Simulation summary

Q: What does r²SCAN with HSE06 band edges give for W/InAlAs₂(110) (remark: this method failed a lab check: a barrier's change between two contacts on one III–V crystal; this method failed a lab check: a barrier's change between two nitrides or other such compounds on Si or Ge)?
A: The Schottky barrier to the conduction band is 0.396 eV and the Schottky barrier to the valence band is 0.964 eV.

Task: estimate the r²SCAN+rVV10 with HSE06 band edges result for a PdTe₂ contact to Sb₂Te₃ monolayer (remark: this method failed a lab check: a barrier's change between two contacts, against spectra).
Answer: Schottky barrier to the conduction band 0.0971 eV and Schottky barrier to the valence band 0.637 eV

Q: What does r²SCAN+rVV10 with HSE06 band edges give for a film of Ni(001) on corundum-type Al₂O₃(0001)?
A: The Schottky barrier to the conduction band is 4.67 eV.
In the lab, Ni on Al2O3 (amorphous) shows a Schottky barrier for electrons of 2.9 eV (film, ALD oxide, Ni/Al2O3/Ni diodes, Fowler-Nordheim tunnelling).

Q: What does r²SCAN+rVV10 with HSE06 band edges give for a cubic Ca(111) contact on hexagonal CaIn₂P₂(0001), fit 3 (remark: this method failed a lab check: a barrier's change between two metals on one substrate)?
A: The Schottky barrier to the conduction band is 1.02 eV and the Schottky barrier to the valence band is 0.119 eV.

Task: estimate the r²SCAN+rVV10 with HSE06 band edges result for I4/mcm CuAl2(110) on P42/nmc ZrO2(001) (remark: this method failed a lab check: a barrier's change between two metals on one substrate).
Answer: Schottky barrier to the conduction band 0.668 eV and Schottky barrier to the valence band 5.02 eV

Q: What does r²SCAN+rVV10 with HSE06 band edges give for a bcc Ta(100) contact on wurtz-stannite Cu₂HgSiSe₄(010) (remark: this method failed a lab check: a barrier's change between two metals on one substrate)?
A: The Schottky barrier to the conduction band is 0.268 eV and the Schottky barrier to the valence band is 0.772 eV.

Q: What does r²SCAN+rVV10 with HSE06 band edges give for an orthorhombic Ta₃S₂(010) contact on α-SrTa₂O₆(100) (remark: this method failed a lab check: a barrier's change between two metals on one substrate)?
A: The Schottky barrier to the conduction band is 1.21 eV and the Schottky barrier to the valence band is 3.59 eV.

Task: estimate the r²SCAN+rVV10 with HSE06 band edges result for a Cu(111) contact to arsenene monolayer (remark: this method failed a lab check: a barrier's change between two contacts, against spectra).
Answer: Schottky barrier to the conduction band 0.694 eV and Schottky barrier to the valence band 1.41 eV